Simulation summary

At the GW (G0W0@r²SCAN) level, AlMgIrTi [F-43m] (at the lattice parameters of TiIrZnAl) shows a theoretical lowest direct band-gap energy E_dir of 1.724 eV. At the DFT (PBEsol) level, SrPbV2O8 [P-3] shows a theoretical lowest direct band-gap energy E_dir of 2.252 eV. At the DD-r²SCANH level, NbOClBr2 [C2] shows a theoretical lowest direct band-gap energy E_dir of 3.972 eV. According to HISS, scheelite LuNbO4 [I41/a] has a theoretical lowest direct band-gap energy E_dir of 6.391 eV. At the HSEsol level, KLa2NbO6 [C2/m] (+1% biaxial strain in the (001) plane) shows a theoretical lowest direct band-gap energy E_dir of 5.264 eV, a strain-induced change in total energy of 2.003 meV per atom and an average in-plane normal stress (+ tensile, − compressive) of 2.064 GPa. At the r²SCANh level, LaLi3As2 [P-3m1] shows a theoretical lowest direct band-gap energy E_dir of 1.600 eV. At the optB86b-vdW level, magnesium cyanamide (MgCN2) [Pnma] (at 3 gigapascals) shows a theoretical lowest direct band-gap energy E_dir of 4.390 eV. According to DFT-LDA, Sc2YLi3S3Te3 [P31m] (-1.6% biaxial strain parallel to (10-10)) has a theoretical lowest direct band-gap energy E_dir of 1.353 eV.